First-principles data

gaseous [PbF2]2; PBE0-D3(BJ); r_min(Pb–F), centre to ligand: 2.043 Å; longest Pb-F bond length, centre to ligand: 2.234 Å; partial charge on the central Pb from IAO population analysis: 1.22 e; central-atom Pb charge from Bader charge analysis: 1.49 e; central atom–central atom distance: 3.572 Å